Simulation summary

According to r2SCAN, MnP-type NiGe (210) (nonmagnetic calculation) has a surface energy of 1.44 J/m².
According to r2SCAN+rVV10, hexagonal Hf3CoCu5 (No. 189) has a largest atomic moment of 0.85 μB, a magnetisation of 0.00 T, a size of the spin polarisation at Fermi level of 0.00 % and a lead of parallel spins over the best other order of -10 meV per magnetic atom.
According to r2SCAN, orthorhombic Hf(CN2)Cl2 (No. 65) has a volume of 23.0 Å³ per atom.
According to r2SCAN, cubic La2Pd6Si (No. 225) has a density of 9.24 g/cm³, an energy above competing phases of 17 meV/atom, a cohesive energy of 5.01 eV/atom and a states at Fermi level of 0.23 per eV per atom.